Computed values

Within LDA, wurtzite AlN with 8.33% Ca and 8.33% Ti on the cation sublattice ((0001) film at +3% biaxial strain, one quasi-random Al40Ca4Ti4N48 cell, single domain) (remark: not checked against measurements) is found to have a piezoelectric constant e33 of 2.79 C/m², a piezoelectric constant e31 of -0.52 C/m², a piezoelectric constant e15 of -0.16 C/m² and a piezoelectric constant e31,f of a clamped film of -2.20 C/m². Within r2SCAN, the Σ9 (114)[1-10] symmetrical tilt grain boundary of face-centred cubic Cu (remark: a lower structure may exist; may depend on the cell's size) is found to have a radius of the largest interstitial hole, to the nearest nucleus of 1.90 Å. Within harmonic transition-state theory on r2SCAN+rVV10//rev-vdW-DF2, dissociation of adsorbed C2H5 into CH3CH* and H* on Si-terminated CoSi2(111) (remark: the same calculation in rev-vdW-DF2 missed its lab check on barriers) is found to have a log10 of the forward rate constant in s⁻¹ (200 °C) of 7.4, a log10 of the forward rate constant in s⁻¹ (300 °C) of 8.3, a log10 of the forward rate constant in s⁻¹ (400 °C) of 8.9 and a log10 of the backward rate constant in s⁻¹ (300 °C, per site at unit coverages) of 9.7. The reaction Mo(cht)(CO)3 → Mo(cht)(CO)2* + CO (Mo(cht)(CO)3 = tricarbonyl(cycloheptatriene)molybdenum) on TiN(111) + 1 ML O (next-layer N sites) + 1/3 ML H (on O) (0.93 nm² cell, gas at 10 Pa) was studied in transition-state theory on r2SCAN+rVV10 (remark: this method missed its lab check on sticking probabilities; a higher saddle may lie on the way), where its Arrhenius activation energy of the reaction from the adsorbed state (250 °C) equals 1.60 eV, its log10 of the prefactor of the reaction from the adsorbed state in s⁻¹ (250 °C) equals 12.7, its log10 of the rate constant of the reaction from the adsorbed state in s⁻¹ (250 °C) equals -2.7, its log10 of the reverse rate constant in s⁻¹ (250 °C) equals 8.2 and its log10 of the reaction probability per collision (250 °C) equals -12.5. The reaction O-TaCl4* + Si2H6 → O-TaHCl3* + SiH2(SiH3)Cl (ligand swap with a co-reactant; following O-H* + TaCl5 → O-TaCl4* + HCl; the grafted Ta is bonded to one O and one OH of the surface) on α-cristobalite SiO2(101) with 4.9 single silanols per nm² (1.63 nm² cell) was studied in transition-state theory on HSE06-D3(BJ)//r2SCAN+rVV10 (remark: not checked against measurements), where its log10 of the rate of crossing the barrier in s⁻¹ (from the gas at 1 Torr, per free site, 100 °C) equals -4.6, its log10 of the rate of crossing the barrier in s⁻¹ (from the gas at 1 Torr, per free site, 200 °C) equals -3.3, its log10 of the rate of crossing the barrier in s⁻¹ (from the gas at 1 Torr, per free site, 300 °C) equals -2.4, its log10 of the rate of crossing the barrier in s⁻¹ (from the gas at 1 Torr, per free site, 400 °C) equals -1.7, its log10 of the rate constant of crossing the barrier in s⁻¹ (from the adsorbed state, 100 °C) equals -1.9 and its log10 of the rate constant of crossing the barrier in s⁻¹ (from the adsorbed state, 200 °C) equals 1.0. a coherent rutile TiO2/GeO2 multilayer with periodic (100) stacking (3 and 3 cation planes in turn, stress-free, space group P2/m, the ideal rutile cell's axes, single domain at 0 K and fixed strain) was studied in PBEsol (remark: the same calculation in r2SCAN+rVV10 missed its lab check; undoped rutile TiO2 comes out much too soft), where its lowest principal static permittivity equals 29.6, its middle principal static permittivity equals 48.5 and its highest principal static permittivity equals 204. Within RPBE//rev-vdW-DF2, C–O bond scission in CO* to give C* + O* on the Mo(110) surface precovered with 7.1 CO/nm² (1.12 nm² cell) (remark: the barrier may be too high, as the path starts above the reactants' lowest state; any barrier to entering the layer is left out) is found to have an energy of the transition state relative to the gas-phase reactant of 0.41 eV. An iron atom occupying an aluminum lattice site in sapphire (Al2O3) (charge +1, spin 1, about C1 symmetry, nucleus: O with 1 Fe at 1.87 Å and 3 Al at 1.88 to 2.03 Å, 1.87 Å from the atom with the most spin, the lower in isotropic coupling's size of 2 such) was studied in HSE06, where its principal ¹⁷O hyperfine value (smallest in size) equals -2.93 MHz, its principal ¹⁷O hyperfine value (middle in size) equals -7.55 MHz, its principal ¹⁷O hyperfine value (largest in size) equals 9.01 MHz and its core-polarization part of the isotropic ¹⁷O hyperfine coupling equals -0.16 MHz. Within HSE06, a phosphorus atom occupying a tin lattice site in tetragonal OSn (remark: this method missed its lab check) is found to have a highest stable charge of 1 e and a lowest stable charge of 0.00 e. Within B3LYP-D4/C-PCM with no outer waters, aqueous [Ge(C2H4NO2)(OH)3] (trigonal bipyramidal, singlet, ligand bound by 1 O on N and 1 carbonyl O, protonated at amide N; ligand, in any protonation state: acetohydroxamate) is found to have a highest harmonic wavenumber of 3801 cm-1. MoO2(NH2)Cl2(ad) → MoO2(NH2)Cl(ad) + Cl(ad) on β-Mo2N(001) (Mo/N-terminated) was studied in r2SCAN+rVV10//rev-vdW-DF2 (remark: the same calculation in rev-vdW-DF2 missed its lab check), where its activation barrier from the adsorbed reactant equals 0.08 eV. The etch step *TiF2 + *O + HF(g) + H2O(g) → *TiF2-F + *O-H + H2O(g) (HF splitting its H-F bond over TiF2 and O, with H2O as the proton's relay) on fluorinated anatase TiO2(101), with 5.2 terminal F and 5.2 bridging F per nm² (1.16 nm² cell) was studied in r2SCAN+rVV10 (remark: not checked against measurements; a higher saddle may lie on the way; the saddle covers only a later part of the step), where its activation barrier (from the adsorbed state) equals 0.66 eV, its transition-state energy (relative to the separated reactants) equals -0.31 eV and its overall barrier (largest rise from any state to a later one, desorption included) equals 1.40 eV. Within ωB97M-V/SMD//B3LYP-D4, the aqueous cleavage of the Ge-F bond of Ge(OH)3-F by H2O2 (keeping its O-O bond) (3 further explicit waters, etchant at 1 mol/L, associative path) (remark: this method missed its lab check) is found to have a Gibbs energy of the reactant complex relative to the separated reactants (25 °C) of 18.1 kJ/mol, a Gibbs energy of the first transition state relative to the separated reactants (Ge-O forms, 25 °C) of 33.2 kJ/mol, a Gibbs energy of the first intermediate relative to the separated reactants (adduct, 25 °C) of 23.8 kJ/mol, a Gibbs energy of the second intermediate relative to the separated reactants (adduct, 25 °C) of 28.0 kJ/mol, a Gibbs energy of the third transition state relative to the separated reactants (Ge-F breaks and 2 H transfers, 25 °C) of 51.6 kJ/mol and a Gibbs energy of the product complex relative to the separated reactants (25 °C) of 41.3 kJ/mol. the reaction Ru(CH2CHCH2)2(cod)(g) + 28 N2O(g) → Ru(s) + 14 CO2(g) + 11 H2(g) + 28 N2(g) (cod: 1,5-cyclooctadiene) was studied in ωB97M(2) with measured sublimation enthalpies (remark: the same calculation in ωB97M-V missed its lab check), where its reaction enthalpy at 298 K equals -82.59 eV. A substitutional platinum impurity neighboring the carbon interstitial in Si (charge -1, spin 1/2, about Cs symmetry, nucleus: Si with 4 Si at 2.34 to 2.36 Å, 5.27 Å from the atom with the most spin, mean of 2 alike) was studied in HSE06, where its net spin on the atom (in its Voronoi cell) equals 0.013 electrons, its net s spin on the atom (in its PAW sphere) equals 0.002 electrons and its net p spin on the atom (in its PAW sphere) equals 0.004 electrons. A niobium atom occupying a tin lattice site in rutile O2Sn was studied in r2SCAN, where its unpaired electrons (charge +1) equals 0.0 and its unpaired electrons (charge 0) equals 1.